First-principles data

1. SbNbO4 (space group P-4m2): DFT (PBEsol) crystal density 6.786 g/cc, mean nearest-neighbour (NN) spacing 2.111 angstrom, lattice parameter a 3.558 angstrom, cell parameter along the c axis 5.387 angstrom, mean bond length between the Sb site and its 4 nearest neighbours 2.191 angstrom; vs lab value: SbNbO4 (stibiocolumbite, Pna21): density 5.68 g/cm³ (calculated from unit cell, X-ray)